Rb2PaO4 (I4/mmm) | r²SCAN | mean Rb Bader volume: 26.3 Å3 | mean Pa Bader volume: 15.2 Å3 | mean O Bader volume: 17.0 Å3
GaI5Tl4 (I4, No. 79) | r²SCAN+rVV10 | per-atom electron population of the occupied Tl(6s) states: 2.0 | barycentre of the filled part of the Tl 6s band referenced to the valence band edge Ev: -4.41 eV | per-atom electron population of the occupied Tl(6p) states: 1.0 | per-atom electron population of the occupied Ga(4s) states: 2.0 | barycentre of the filled part of the Ga 4s band referenced to the valence band edge Ev: -3.59 eV | per-atom electron population of the occupied Ga(4p) states: 1.0
CoNiTe4 (C2/m, No. 12) | r²SCAN+rVV10 | hyperbolic bandwidth: 0.00 eV | ⟨ε2^inter⟩ (800–2500 nm): 30
Mg2NiO3 (Immm, No. 71) | r²SCAN | mean Ni spin magnetic moment including the spin polarization it induces: 1.93 μ_B
Hf6Ti2Zr (P6/mmm, No. 191) | r²SCAN | average Bader charge of Hf: -0.27 e | average Bader charge of Zr: 0.99 e | average Bader charge of Ti: 0.30 e
Rh2PtZn (C2/m) | r²SCAN | volume: 14 Å³/atom
AsBaSn (P4/nmm, No. 129) | r²SCAN+rVV10 | arsenic 4s band centre (filled states only, Fermi level at zero): -9.98 eV | per-atom electron population of the occupied As(4p) states: 4.4 | arsenic 4p band centre (filled states only, Fermi level at zero): -1.75 eV
CsI6NbRb (C2, No. 5) | r²SCAN+rVV10 | Nb–I nearest-neighbor distance: 2.80 Å | Rb–I nearest-neighbor distance: 3.58 Å | Cs–I nearest-neighbor distance: 3.69 Å
Se3TaTl (Pnma, No. 62) | r²SCAN+rVV10 | E_hull: 0.0 meV atom⁻¹ | atomization energy per atom: 4.52 eV/atom | crystal density: 8.05 g/cm³ | formation energy with SOC: -0.734 eV/atom
C2Ca2Rh (P-3m1, No. 164) | r²SCAN | electronic DOS at the Fermi energy: 0.37 per eV per atom
Au2CaPd3 (P6/mmm, No. 191) | r²SCAN | free-carrier plasma frequency: 4.48 eV | rms Fermi velocity ⟨v_F²⟩^(1/2): 5.64 ×10⁵ m/s | electrical resistivity times electron MFP: 15.5 ×10⁻¹⁶ Ω m² | ωp,min: 3.82 eV | plasma frequency along the direction where it is highest: 5.58 eV | product of bulk resistivity and mean free path (ρ0λ) along the optimal axis: 11.9 ×10⁻¹⁶ Ω m²
Al3Mn2 (I4/mmm, No. 139) | r²SCAN | volume: 14 Å³/atom
Ti4Zn5 (I4/mmm, No. 139) | r²SCAN | titanium 3d density of states at the Fermi energy per eV per titanium atom: 0.67 | zinc 3d density of states at the Fermi energy per eV per zinc atom: 0.009
As6Ba4Cd3Li2 (Cmcm, No. 63) | r²SCAN+rVV10 | E_hull: 0.0 meV atom⁻¹ | atomization energy per atom: 3.33 eV/atom | crystal density: 5.60 g/cm³
AgAu5Ca2Pd2 (P4/mbm, No. 127) | r²SCAN | zz component of the Ca electric-field-gradient tensor in its principal axis system: -2.16 ×10²¹ V/m² | ηQ(Ca): 0.60 | Ca quadrupolar coupling magnitude: 2.13 MHz | highest NQR transition frequency for Ca: 0.438 MHz | zz component of the Pd electric-field-gradient tensor in its principal axis system: -9.64 ×10²¹ V/m² | ηQ(Pd): 0.42
CaLaMnNbO6 (Pc, No. 7) | r²SCAN+U | magnetic moment per atom: 0.0 μB/atom
CoGaPtTi (F-43m, No. 216) | r²SCAN + spin-orbit coupling | orbital magnetic moment of titanium with spins along the a axis: 0.011 μ_B | orbital magnetic moment of cobalt with spins along the a axis: 0.029 μ_B | orbital magnetic moment of platinum with spins along the a axis: 0.016 μ_B
Ti6AgBi2 (P-62m) | r²SCAN | volume scaling exponent of the magnetic moment: 8.28 | bulk modulus −V(∂P/∂V): 102 GPa
BBiS4Sn (P21, No. 4) | r²SCAN+rVV10 | effective electron mass at 3° to the ab-plane normal: 0.41 m_e | electron effective mass me* along the b direction: 0.45 m_e | effective mass mn* for electrons 3° away from the a axis: 1.3 m_e
Ti5P2 (C2/c) | r²SCAN | per-atom electron population of the occupied Ti(3d) states: 3.0 | titanium 3d band centre (filled states only, Fermi level at zero): -1.63 eV | per-atom electron population of the occupied P(3p) states: 3.8 | phosphorus 3p band centre (filled states only, Fermi level at zero): -4.47 eV
tantalum(IV) chloride (C2/m, No. 12) | r²SCAN+rVV10 shifted to the HSE06 gap | zero-frequency electronic refractive index: 2.15 | optical permittivity ε_opt: 4.64 | index of refraction at 589 nm: 2.28 | optical birefringence (λ → ∞): 0.326 | refractive-index anisotropy at 589 nm: 0.445 | photon energy at which the direct absorption coefficient reaches 1 μm⁻¹: 2.87 eV
IrNi8S8 (Fm-3m, No. 225) | r²SCAN | magnetic moment per atom: 0.2 μB/atom
CsK2O6Rb2Re (C2/m, No. 12) | r²SCAN | Rb quadrupolar coupling magnitude: 36.7 MHz | highest NQR transition frequency for Rb: 18.5 MHz | zz component of the K electric-field-gradient tensor in its principal axis system: 4.16 ×10²¹ V/m² | ηQ(K): 0.17 | K quadrupolar coupling magnitude: 6.07 MHz | highest NQR transition frequency for K: 3.05 MHz
Al6F34Na2Sr7 (C2/m, No. 12) | r²SCAN | Al–F nearest-neighbor distance: 1.78 Å | Na–F nearest-neighbor distance: 2.16 Å | Sr–F nearest-neighbor distance: 2.41 Å